Computed values

HSE06 gives C₁₂H₃₈CuN₁₆O₁₂ (P-1, triclinic) a calculated smallest direct band-gap energy E_g,dir of 3.39 eV.

r²SCAN gives ZrTiO4 (C2/m) a B/G of 3.53, a longitudinal speed of sound of 7.58 km s⁻¹, a transverse acoustic velocity of 3.43 km s⁻¹, a mean acoustic wave velocity of 3.87 km s⁻¹, a characteristic Debye temperature Θ of 486 K and a lower limit of lattice thermal conductivity of 1.4 W/(m·K).

r2SCAN+rVV10 gives ordered Sc₂Te₂.₅Se₀.₅ (C2/m, monoclinic) a wavelength of the reflectance dip of 440 nm and a R at the reflectance dip of 31 %.

r2SCAN+rVV10 predicts that C16H11BrCl2O2 (P-1) has an average net Bader charge per C atom of 0.12 e, an average net Bader charge per H atom of 0.08 e, an average net Bader charge per O atom of -1.17 e, an average net Bader charge per Br atom of -0.08 e and an average net Bader charge per Cl atom of -0.24 e.

r²SCAN gives La2Ir4BiSb3 (P-4m2) a principal EFG component V_zz at the La site of 4.25 ×10²¹ V/m², an EFG asymmetry parameter η at the La site of 0.16, a magnitude of the La quadrupole coupling constant of 21.2 MHz, a highest pure quadrupole resonance frequency of lanthanum of 4.52 MHz, a principal EFG component V_zz at the Bi site of -28.6 ×10²¹ V/m² and an EFG asymmetry parameter η at the Bi site of 0.00.

r²SCAN gives Ca₂Pt₄Si₃Sb (P-4m2, tetragonal) an imaginary part of the interband dielectric function at 3 eV of 5.5 and an imaginary part of the interband dielectric function at 5 eV of 7.0.

r²SCAN gives MgRh₃Si₇ (R-3c, rhombohedral) a Re(ε) at 633 nm of 12 and an optical dielectric constant (imaginary part, 633 nm) of 19.

r²SCAN gives FeNiGaAl (F-43m, cubic) a plasma frequency ω_p of 3.60 eV, a root mean square (RMS) electron velocity on the Fermi surface of 3.67 ×10⁵ m/s and a resistivity–mean free path product (ρλ) of 15.0 ×10⁻¹⁶ Ω m².

r²SCAN gives Ba₂Ag₂Ga (C2/m, monoclinic) a C11 of 40.8 GPa, a C12 of 22.8 GPa, a C13 of 20.2 GPa, a C22 of 48.6 GPa, a C23 of 21.3 GPa and a C33 of 41.4 GPa.

r²SCAN gives La2Pd3AuAl4 (P-4m2) an average net Bader charge per La atom of 1.57 e, an average net Bader charge per Pd atom of -2.24 e, an average net Bader charge per Au atom of -1.97 e and an average net Bader charge per Al atom of 1.39 e.

r²SCAN predicts that V₃FeRu₂ (P4/mmm, tetragonal) has an imaginary part of the interband dielectric function at 0.5 eV of 85, an imaginary part of the interband dielectric function at 0.75 eV of 69, an imaginary part of the interband dielectric function at 1 eV of 45, an imaginary part of the interband dielectric function at 1.25 eV of 31, an imaginary part of the interband dielectric function at 1.5 eV of 28 and an imaginary part of the interband dielectric function at 2 eV of 31.

r2SCAN+rVV10 predicts that C₈H₁₂O₃ (P-1, triclinic) has an electron effective mass at 12° from [011] of 17 m_e and an electron effective mass at 11° from [1−11] of 28 m_e.